Computed values

## SrSbO<sub>3</sub> (R-3, no. 148)
HSEsol results
net magnetization: 0.00 Bohr magnetons per atom

## Cu<sub>2</sub>AgPSe<sub>4</sub> (Pmn2<sub>1</sub>, no. 31)
DFT-r2SCAN results
net magnetization: 0.00 Bohr magnetons per atom

## AgAuSb2Te2 (Cc)
r²SCAN+rVV10 results
net magnetization: 0.00 Bohr magnetons per atom

## GaSiPN4 (R3)
DFT-r2SCAN results
net magnetization: 0.00 Bohr magnetons per atom